| Crystal | Symmetry | System | Theory | Calculated band gap [eV] |
|---|---|---|---|---|
| HfTi3C2N2 | R3m | (11-20)-oriented surface, film 4.6 angstroms in thickness | HSE12 | 0.00 |
| FeCu2Al4 | R-3m | (0001)-oriented surface, film 6.6 angstroms in thickness | DFT (r2SCAN) | 0.00 |